At the PET-MAD (a learned potential) level, Si hopping along Si²⁺-O-Si⁴⁺ at a rough Si(001)/SiO2 interface (across 26: Si-O-Si 159°) shows a ΔEf referenced to the same atom in the Si crystal of 3.24 eV and a reaction energy of the hop of 0.964 eV.
At the PET-MAD (a learned potential) level, the Si¹⁺→O→Si⁴⁺ jump of Mg in SiO2/Si(110) interface structure C (crossing no. 10, θ(Si–O–Si) = 135°) shows a ΔEf referenced to the same atom in the Si crystal of -1.60 eV and an Em of 2.36 eV.
According to HSE06 (VASP, on relaxed structures, arrangements: 3), Si hopping along C(for Si²⁺)-O-Si²⁺ at a Si(001)/SiO2 interface, model A (across 7: Si-O-Si 138°) at -10.0% strain has a ΔEf referenced to the same atom in the Si crystal of 1.40 eV and a reaction energy of the hop of 2.61 eV.
At the HSE level, the interfacial P diffusion step in Si(110)/SiO2 (model E, entry 30, path Si⁰→Si²⁺→O, r(Si-Si) = 2.35 Å, θ(Si-O-Si) = 138°) shows a ΔEf referenced to the same atom in the Si crystal of 4.82 eV, a reaction energy of the hop of -2.39 eV and an Em of 0 eV.
At the PET-MAD (a learned potential) level, the Pb jump via Si(0)-Si(+1)-O (entry 45, Si-Si distance 2.39 Å, Si-O-Si angle 141°) in model C of the +5.0%-strained Si(110)-SiO2 interface shows a ΔEf referenced to the same atom in the Si crystal of 1.97 eV and a reaction energy of the hop of -1.53 eV.
According to PET-MAD (a learned potential), interfacial Ge hopping in Si(110)/SiO2 (model D, pathway Si⁰-Si¹⁺-O, entry 16: r(Si-Si) = 2.34 Å, θ(Si-O-Si) = 128°) has a ΔEf referenced to the same atom in the Si crystal of 3.48 eV and a reaction energy of the hop of -0.612 eV.
According to HSE, Ge hopping along Si²⁺-S(for O)-Si⁴⁺ at a Si(001)/SiO2 interface, model A (across 19: Si-O-Si 144°) has a ΔEf referenced to the same atom in the Si crystal of 3.80 eV and a reaction energy of the hop of -0.0665 eV.
At the r2SCAN (CP2K, relaxed) level, the beryllium jump along Si⁰→Si³⁺→O in -1.5% strained Si(111)/SiO2 interface model E (entry 1: Si-Si distance 2.33 Å, Si-O-Si angle 114°) shows a ΔEf referenced to the same atom in the Si crystal of 0.332 eV and an Em of 0.34 eV.